Computed values

rev-vdW-DF2 gives the surface step CoCl₂* + B* → CoCl* + BCl* on the (0001) face of cobalt (remark: this method missed its lab check; the saddle is only one stage's, and another may be higher; a lower path, on which other bonds change too, may exist; DFT didn't follow the whole path) an activation barrier from the separately adsorbed reactants of 0.41 eV. r2SCAN+rVV10//rev-vdW-DF2 predicts that the surface step CH₃NC(CH₂)NCH₃* + O* → CH₃NC(CH₂)NCH₂* + OH* on the (101̄1) face of ruthenium (remark: the same calculation in rev-vdW-DF2 missed its lab check) has an activation barrier from the separately adsorbed reactants of 1.45 eV.